Computed values

DFT (PBEsol) gives Cs6YSc2As3Se3 [No. 189] (remark: doubtful: the cell and its end members may not have kept one structure) an energy of mixing from Cs2YAsSe and Cs2ScAsSe in the P-6m2 structure of -2.315 meV/atom.